First-principles data

Compound & Space group & System & Theory & Remark & Result \\
\hline
amorphous oxide of In and Ga in the atomic ratio 1:5 & - & O atom (neighbours Ga at 1.87 Å (which has 5 O), Ga at 1.89 Å (4 O), In at 2.26 Å (6 O); 4.05 Å from the defect) at an O vacancy holding one H (charge 0; as H on metal; the missing O was bonded to 1 In and 2 Ga; nearest metals Ga at 1.9 Å, In at 2.2 Å, Ga at 2.3 Å, Ga at 3.1 Å and Ga at 3.5 Å) & r²SCAN & not checked against measurements; a learned potential made the glass; this form is never the stable one in HSE06 & isotropic component of the ¹⁷O hyperfine tensor -52.7 MHz; principal ¹⁷O HFCC (smallest in magnitude) -43.1 MHz; principal ¹⁷O hyperfine coupling constant of intermediate magnitude -43.3 MHz; largest-magnitude ¹⁷O A-tensor principal component -71.6 MHz \\
SiO2 on (001) silicon (model 3) & - & Si dangling bond (backed by three Si, a centre of the Pb family) with added O near the interface, 0.9 Å deep in Si, measured from interface 1 & HSE & one site in one model; the passivant also bonds to other atoms; its rebonding leaves an atom further out short of a bond & total spin moment in charge state -1 0.00 Bohr magnetons; d(O–Si), shortest bond of the O atom, q = -1 1.641 Å; IAO-based partial atomic charge on O at total charge -1 -0.89 e \\
TaN & P-6m2 & Be migration by the vacancy mechanism, on Ta's site, paired with a vacancy of Ta & r²SCAN & a structure wasn't relaxed in its final electronic state & Bader atomic charge of beryllium in the transition-state configuration 1.65 e; Be magnetic moment at the saddle point 0.01 Bohr magnetons; V_rel (saddle point) -2.3 Å³; shortest Be-N interatomic distance at the saddle point 1.68 Å \\
polar Pca2₁ phase of Hf0.5Zr0.5O2 with 6.25 cat.% Y and Cl on 3.12% of anion sites & - & 0 GPa, Hf15Zr15Y2O62Cl2 quasirandom supercell, single configuration, single domain, 1-axis on the long axis, 3-axis on the polarization vector as defined from cubic fluorite & LDA & not checked against measurements & C44 86 GPa; C55 93 GPa; C66 124 GPa \\